First-principles data

Within PBE0-D3(BJ)/SMD//B3LYP-D4, the Ga–As bond-breaking reaction of the GaAs model cluster Ga(OH)<sub>2</sub>(H<sub>2</sub>O)-AsH<sub>2</sub> with AcOH in water (1 M etchant, 3 more waters treated explicitly, bond from the metal to the incoming group forms first) (remark: this method missed its lab check; includes the metal's uptake of water; the metal may hold too few waters) is found to have a Gibbs energy of the reactant complex relative to the separated reactants (25 °C) of -18.4 kJ/mol, a Gibbs energy of the first transition state relative to the separated reactants (3 H transfers, 25 °C) of 67.4 kJ/mol, a Gibbs energy of the first intermediate relative to the separated reactants (with the bond whole and no new group other than water on the metal, 25 °C) of 23.8 kJ/mol, a Gibbs energy of the second transition state relative to the separated reactants (Ga-O forms and H transfer, 25 °C) of 23.5 kJ/mol, a Gibbs energy of the second intermediate relative to the separated reactants (with the bond whole and a new group other than water on the metal, 25 °C) of 10.8 kJ/mol and a Gibbs energy of the product complex relative to the separated reactants (25 °C) of -1.0 kJ/mol.
the Si-N cleavage reaction in silicon nitride wet etching by aqueous OH⁻ (model cluster Si(NH<sub>2</sub>)<sub>3</sub>-N(SiH<sub>3</sub>)<sub>2</sub>) (extra explicit waters: 3, etchant: 1 M, mechanism: associative) was studied in DLPNO-CCSD(T)/CBS//B3LYP-D4 plus ωB97M-V/SMD solvation (remark: this method missed its lab check), where its Gibbs energy of the reactant complex relative to the separated reactants (25 °C) equals 36.5 kJ/mol, its Gibbs energy of the first transition state relative to the separated reactants (Si-O forms, 25 °C) equals 66.4 kJ/mol, its Gibbs energy of the intermediate relative to the separated reactants (adduct, 25 °C) equals 39.6 kJ/mol, its Gibbs energy of the second transition state relative to the separated reactants (Si-N breaks, 25 °C) equals 60.4 kJ/mol and its Gibbs energy of the product complex relative to the separated reactants (25 °C) equals -19.7 kJ/mol.
the wet-etch step in which aqueous H<sub>2</sub>O<sub>2</sub> breaks the Si-O bond of the SiO<sub>2</sub> cluster model Si(OSiH<sub>3</sub>)<sub>2</sub>F-OSiH<sub>3</sub> while keeping its own O-O bond (extra explicit waters: 3, etchant: 1 M, mechanism: associative) was studied in ωB97M-V/C-PCM//B3LYP-D4 (remark: this method missed its lab check), where its Gibbs energy of the reactant complex relative to the separated reactants (25 °C) equals 31.3 kJ/mol, its Gibbs energy of the first intermediate relative to the separated reactants (adduct, 25 °C) equals 71.2 kJ/mol, its Gibbs energy of the second transition state relative to the separated reactants (H transfer, 25 °C) equals 80.7 kJ/mol, its Gibbs energy of the second intermediate relative to the separated reactants (adduct, 25 °C) equals 80.9 kJ/mol, its Gibbs energy of the third transition state relative to the separated reactants (Si-O breaks, 25 °C) equals 79.8 kJ/mol and its Gibbs energy of the product complex relative to the separated reactants (25 °C) equals 62.5 kJ/mol.
the aqueous cleavage of the Ga-O bond of Ga(OH)2(H2O)-OGa(OH)2(H2O) (a cluster model of Ga2O3) by F⁻ (3 further explicit waters, etchant at 1 mol/L, a path on which the metal first binds the new group) was studied in LC-ωPBE-D3(BJ)/SMD//B3LYP-D4 (remark: this method missed its lab check; includes the metal's uptake of water; the metal may hold too few waters; forms with a further bridge, which can be much lower, were left out), where its Gibbs energy of the reactant complex relative to the separated reactants (25 °C) equals 6.1 kJ/mol, its Gibbs energy of the first transition state relative to the separated reactants (Ga-F forms, 25 °C) equals 38.0 kJ/mol, its Gibbs energy of the intermediate relative to the separated reactants (with the bond whole and a new group other than water on the metal, 25 °C) equals -5.9 kJ/mol, its Gibbs energy of the second transition state relative to the separated reactants (Ga-O breaks, 25 °C) equals 21.2 kJ/mol and its Gibbs energy of the product complex relative to the separated reactants (25 °C) equals 6.3 kJ/mol.
Within ωB97M-V/SMD//B3LYP-D4, the hydrolysis in aqueous acid (H<sub>3</sub>O⁺) of the silicon–oxygen bond of Si(OH)<sub>3</sub>-OPO(OH)<sub>2</sub> (a cluster representing phosphorus-doped silica glass) (extra explicit waters: 3, etchant: 1 M, mechanism: associative) (remark: this method missed its lab check; probably too high, as the hydronium must stay beside the bond) is found to have a Gibbs energy of the reactant complex relative to the separated reactants (25 °C) of 10.1 kJ/mol, a Gibbs energy of the first intermediate relative to the separated reactants (adduct, 25 °C) of 38.7 kJ/mol, a Gibbs energy of the second intermediate relative to the separated reactants (adduct, 25 °C) of 59.1 kJ/mol and a Gibbs energy of the product complex relative to the separated reactants (25 °C) of 15.3 kJ/mol.
the acid attack by aqueous H<sub>3</sub>O⁺ that hydrolyzes the Si-N bond of the Si oxynitride model cluster Si(OSiH<sub>3</sub>)<sub>3</sub>-NHSiH<sub>3</sub> (extra explicit waters: 3, etchant: 1 M, mechanism: associative) was studied in ωB97M-V/SMD//B3LYP-D4 (remark: this method missed its lab check), where its Gibbs energy of the reactant complex relative to the separated reactants (25 °C) equals 37.3 kJ/mol, its Gibbs energy of the first transition state relative to the separated reactants (Si-O forms, 25 °C) equals 53.1 kJ/mol, its Gibbs energy of the intermediate relative to the separated reactants (adduct, 25 °C) equals 37.8 kJ/mol, its Gibbs energy of the second transition state relative to the separated reactants (Si-N breaks and H transfer, 25 °C) equals 52.4 kJ/mol and its Gibbs energy of the product complex relative to the separated reactants (25 °C) equals -22.2 kJ/mol.
the aqueous cleavage of the Si-O bond of SiF3-OSi(OH)3 (a cluster model of SiO2) by H3PO4 with H3O⁺ (3 further explicit waters, etchant at 1 mol/L, its parts already together, associative path) was studied in ωB97M-V/SMD//B3LYP-D4 (remark: this method missed its lab check), where its Gibbs energy of the reactant complex relative to the separated reactants (25 °C) equals 21.6 kJ/mol, its Gibbs energy of the first intermediate relative to the separated reactants (adduct, 25 °C) equals 18.2 kJ/mol, its Gibbs energy of the second intermediate relative to the separated reactants (adduct, 25 °C) equals 39.8 kJ/mol, its Gibbs energy of the third intermediate relative to the separated reactants (adduct, 25 °C) equals 40.7 kJ/mol, its Gibbs energy of the fourth transition state relative to the separated reactants (Si-O breaks, 25 °C) equals 50.4 kJ/mol and its Gibbs energy of the product complex relative to the separated reactants (25 °C) equals 24.1 kJ/mol.
Si–H bond scission by HF<sub>2</sub>⁻(aq) in the SiGe model cluster Si(GeH<sub>3</sub>)<sub>2</sub>(OH)–H (extra explicit waters: 3, etchant: 1 M, mechanism: associative) was studied in r²SCAN-D4/SMD//B3LYP-D4 (remark: this method missed its lab check), where its Gibbs energy of the reactant complex relative to the separated reactants (25 °C) equals 11.5 kJ/mol, its Gibbs energy of the first transition state relative to the separated reactants (Si-F forms, 25 °C) equals 43.2 kJ/mol, its Gibbs energy of the intermediate relative to the separated reactants (adduct, 25 °C) equals 34.2 kJ/mol, its Gibbs energy of the second transition state relative to the separated reactants (Si-H breaks and 2 H transfers, 25 °C) equals 47.2 kJ/mol and its Gibbs energy of the product complex relative to the separated reactants (25 °C) equals -70.1 kJ/mol.
the GeH<sub>2</sub>(SiH<sub>3</sub>)-SiH<sub>3</sub> + 2 HF reaction (aqueous, Ge-Si cleavage, SiGe cluster model) (direct mechanism with no adduct intermediate, 3 additional explicit waters, preformed etchant complex at 1 mol/L) was studied in r²SCAN-D4/SMD//B3LYP-D4 (remark: this method missed its lab check), where its Gibbs energy of the reactant complex relative to the separated reactants (25 °C) equals 30.1 kJ/mol, its Gibbs energy of the transition state relative to the separated reactants (Ge-F forms, Ge-Si breaks and 4 H transfers, 25 °C) equals 171.8 kJ/mol and its Gibbs energy of the product complex relative to the separated reactants (25 °C) equals 31.3 kJ/mol.
Within PBE0-D3(BJ)/SMD//B3LYP-D4, the aqueous cleavage of the Sn-O bond of Sn(OH)3-OSn(OH)3 (a cluster model of SnO2) by OH⁻ (no further explicit waters, etchant at 1 mol/L, hydrolysis) (remark: this method missed its lab check; includes the metal's uptake of water; the metal may hold too few waters; with so few waters the separated reactants lie too high, so the etchant seems too reactive; forms with a further bridge, which can be much lower, were left out) is found to have a Gibbs energy of the reactant complex relative to the separated reactants (25 °C) of -118.9 kJ/mol, a Gibbs energy of the transition state relative to the separated reactants (Sn-O breaks, 25 °C) of -27.7 kJ/mol and a Gibbs energy of the product complex relative to the separated reactants (25 °C) of -43.5 kJ/mol.
the aqueous-phase oxidation of SiH(OH)<sub>2</sub>-GeH<sub>3</sub> (a cluster representing SiGe) at the Si-Ge bond by the HO<sub>2</sub>⁻ ion (1 M etchant, +3 explicit H2O, multi-step oxidation) was studied in ωB97M-V/C-PCM//B3LYP-D4 (remark: this method missed its lab check), where its Gibbs energy of the reactant complex relative to the separated reactants (25 °C) equals -19.8 kJ/mol, its Gibbs energy of the first transition state relative to the separated reactants (Si-O forms, 25 °C) equals 9.5 kJ/mol, its Gibbs energy of the intermediate relative to the separated reactants (adduct, 25 °C) equals -15.2 kJ/mol, its Gibbs energy of the second transition state relative to the separated reactants (Ge-O forms, Si-Ge breaks, O-O breaks and H transfer, 25 °C) equals 4.7 kJ/mol and its Gibbs energy of the product complex relative to the separated reactants (25 °C) equals -484.4 kJ/mol.
Within r²SCAN-D4/SMD//B3LYP-D4, the aqueous cleavage of the Si-Si bond of Si(SiH3)(PH2)(OH)-SiH3 (a cluster model of silicon with phosphorus) by HF2⁻ (extra explicit waters: 3, etchant: 1 M, mechanism: associative) (remark: this method missed its lab check) is found to have a Gibbs energy of the reactant complex relative to the separated reactants (25 °C) of 14.4 kJ/mol, a Gibbs energy of the first transition state relative to the separated reactants (Si-F forms and 2 H transfers, 25 °C) of 43.6 kJ/mol, a Gibbs energy of the intermediate relative to the separated reactants (adduct, 25 °C) of 32.7 kJ/mol, a Gibbs energy of the second transition state relative to the separated reactants (Si-Si breaks and 3 H transfers, 25 °C) of 73.3 kJ/mol and a Gibbs energy of the product complex relative to the separated reactants (25 °C) of -86.5 kJ/mol.
the breaking of the Si-O bond in a cluster model of SiO<sub>2</sub>, Si(OSiH<sub>3</sub>)<sub>3</sub>-OSiH<sub>3</sub>, by HF with H<sub>3</sub>O⁺ participation in the aqueous phase (with 3 extra water molecules treated explicitly, 1 mol L⁻¹ preassembled etchant, via an associative pathway) was studied in PBE0-D3(BJ)/SMD//B3LYP-D4 (remark: this method missed its lab check), where its Gibbs energy of the reactant complex relative to the separated reactants (25 °C) equals 36.3 kJ/mol, its Gibbs energy of the first transition state relative to the separated reactants (Si-F forms and 2 H transfers, 25 °C) equals 82.4 kJ/mol, its Gibbs energy of the first intermediate relative to the separated reactants (adduct, 25 °C) equals 77.0 kJ/mol, its Gibbs energy of the second intermediate relative to the separated reactants (adduct, 25 °C) equals 65.9 kJ/mol and its Gibbs energy of the product complex relative to the separated reactants (25 °C) equals 31.1 kJ/mol.
Within LC-ωPBE-D3(BJ)/SMD//B3LYP-D4, the aqueous cleavage of the Ta-O bond of TaO(OH)2-OTaO(OH)2 (a cluster model of Ta2O5) by two HF (3 further explicit waters, etchant at 1 mol/L, its parts already together, a path on which the metal first binds the new group) (remark: this method missed its lab check; includes the metal's uptake of water; the metal may hold too few waters; forms with a further bridge, which can be much lower, were left out) is found to have a Gibbs energy of the reactant complex relative to the separated reactants (25 °C) of -84.2 kJ/mol, a Gibbs energy of the first transition state relative to the separated reactants (Ta-F forms and H transfer, 25 °C) of -66.5 kJ/mol, a Gibbs energy of the first intermediate relative to the separated reactants (with the bond whole and a new group other than water on the metal, 25 °C) of -138.1 kJ/mol, a Gibbs energy of the second transition state relative to the separated reactants (Ta-F forms, 25 °C) of -85.3 kJ/mol, a Gibbs energy of the second intermediate relative to the separated reactants (with the bond whole and a new group other than water on the metal, 25 °C) of -97.9 kJ/mol and a Gibbs energy of the third intermediate relative to the separated reactants (with the bond whole and a new group other than water on the metal, 25 °C) of -174.8 kJ/mol.
Within r²SCAN-D4/SMD//B3LYP-D4, the aqueous cleavage of the Si-O bond of Si(OSiH3)2F-OSiH3 (a cluster model of SiO2) by HO2⁻ (keeping its O-O bond) (3 further explicit waters, etchant at 1 mol/L, associative path) (remark: this method missed its lab check) is found to have a Gibbs energy of the reactant complex relative to the separated reactants (25 °C) of 20.2 kJ/mol, a Gibbs energy of the first transition state relative to the separated reactants (Si-O forms, 25 °C) of 27.1 kJ/mol, a Gibbs energy of the intermediate relative to the separated reactants (adduct, 25 °C) of -18.2 kJ/mol, a Gibbs energy of the second transition state relative to the separated reactants (Si-O breaks and H transfer, 25 °C) of 43.5 kJ/mol and a Gibbs energy of the product complex relative to the separated reactants (25 °C) of -10.5 kJ/mol.
aq. Br<sub>2</sub> oxidation of GaCl<sub>2</sub>(H<sub>2</sub>O)-SbH<sub>2</sub> (Ga-Sb bond, GaSb cluster model) (1 M etchant, +3 explicit H2O, multi-step oxidation) was studied in PBE0-D3(BJ)/SMD//B3LYP-D4 (remark: this method missed its lab check; includes the metal's uptake of water; the metal may hold too few waters), where its Gibbs energy of the reactant complex relative to the separated reactants (25 °C) equals -13.0 kJ/mol, its Gibbs energy of the first intermediate relative to the separated reactants (with the bond whole and no new group other than water on the metal after the oxidant has split, 25 °C) equals -158.0 kJ/mol, its Gibbs energy of the second intermediate relative to the separated reactants (with the bond whole and no new group other than water on the metal after the oxidant has split, 25 °C) equals -194.2 kJ/mol, its Gibbs energy of the third transition state relative to the separated reactants (Ga-Sb breaks, 25 °C) equals -180.2 kJ/mol and its Gibbs energy of the product complex relative to the separated reactants (25 °C) equals -241.4 kJ/mol.